Calculated properties

crystal	case	theory	remark	quadrupole coupling constant of ⁶⁷Zn [MHz]
B4 zinc monoxide	nearest-neighbor Ag_{Zn}–Sn_{Zn} pair, charge +2, spin 1/2, about C1 symmetry, nucleus: Zn with 4 O at 1.94 to 2.00 Å, 3.05 Å from the atom with the most spin	r²SCAN on HSE06 geometries	the sign means little, as η is near 1	-6.46